With r2SCAN-D4//ωB97X-D3(BJ), we obtain for gaseous Ir(OMe)⁻ (doublet, anion of: methoxoiridium) (remark: a ground state's spin is unsure) an electronic energy difference E(quartet) − E(doublet) of -0.05 eV.
With ωB97M-V//ωB97X-D3(BJ), we obtain for gaseous PtI2⁺ (doublet, cation of: platinum diiodide) (remark: the ion may have a lower form) an electronic energy difference E(quartet) − E(doublet) of 0.18 eV.
Calculations on gaseous ZrMe (name: methylzirconium) with B2GP-PLYP-D3(BJ)//ωB97X-D3(BJ) (remark: a ground state's spin is unsure; spin-contaminated) yield an electronic energy difference E(quartet) − E(doublet) of 0.08 eV.
Calculations on gaseous RhBr4 (name: rhodium tetrabromide) with r2SCAN-D4//ωB97X-D3(BJ) yield an electronic energy difference E(quartet) − E(doublet) of 0.67 eV.
Calculations on gaseous IrHCl (name: chlorohydridoiridium) with ωB97M-V//ωB97X-D3(BJ) yield an electronic energy difference E(quartet) − E(doublet) of 0.24 eV.
With ωB97M-V//ωB97X-D3(BJ), we obtain for gaseous Rh(O2CH)⁺ (doublet, cation of: (formato)rhodium) an electronic energy difference E(quartet) − E(doublet) of 0.36 eV.
With B2GP-PLYP-D3(BJ)//ωB97X-D3(BJ), we obtain for gaseous Co(EtCp)2 (name: bis(ethylcyclopentadienyl)cobalt) an electronic energy difference E(quartet) − E(doublet) of 0.67 eV.
With B2GP-PLYP-D3(BJ)//ωB97X-D3(BJ), we obtain for gaseous MoCp(OMe)2 (name: (cyclopentadienyl)dimethoxomolybdenum) an electronic energy difference E(quartet) − E(doublet) of 0.18 eV.
With ωB97M-V//ωB97X-D3(BJ), we obtain for gaseous Ni(O2CH)2⁺ (doublet, cation of: bis(formato)nickel) an electronic energy difference E(quartet) − E(doublet) of 0.65 eV.
With B2GP-PLYP-D3(BJ)//ωB97X-D3(BJ), we obtain for gaseous ZrHCl⁻ (doublet, anion of: chlorohydridozirconium) an electronic energy difference E(quartet) − E(doublet) of 0.29 eV.
With PBE0-D3(BJ)//ωB97X-D3(BJ), we obtain for gaseous RhOCl⁺ (doublet, cation of: chlorooxorhodium) (remark: a ground state's spin is unsure) an electronic energy difference E(quartet) − E(doublet) of 0.02 eV.
With B2GP-PLYP-D3(BJ)//ωB97X-D3(BJ), we obtain for gaseous RuOF4⁻ (doublet, anion of: tetrafluorooxoruthenium) (remark: a ground state's spin is unsure) an electronic energy difference E(quartet) − E(doublet) of 0.10 eV.
Calculations on gaseous TaMe3⁻ (doublet, anion of: trimethyltantalum) with ωB97M-V//ωB97X-D3(BJ) (remark: a ground state's spin is unsure) yield an electronic energy difference E(quartet) − E(doublet) of 0.10 eV.
Calculations on gaseous Fe(dmbd)(CO)2⁺ (doublet, cation of: dicarbonyl(2,3-dimethylbutadiene)iron) with r2SCAN-D4//ωB97X-D3(BJ) (remark: a ground state's spin is unsure) yield an electronic energy difference E(quartet) − E(doublet) of 0.60 eV.
With B2GP-PLYP-D3(BJ)//ωB97X-D3(BJ), we obtain for gaseous W(CO)2(PH3)⁺ (doublet, cation of: dicarbonyl(phosphine)tungsten) (remark: a ground state's spin is unsure) an electronic energy difference E(quartet) − E(doublet) of 0.32 eV.
With PBE0-D3(BJ)//ωB97X-D3(BJ), we obtain for gaseous IrCl2(OH)⁺ (doublet, cation of: dichloro(hydroxo)iridium) an electronic energy difference E(quartet) − E(doublet) of 0.37 eV.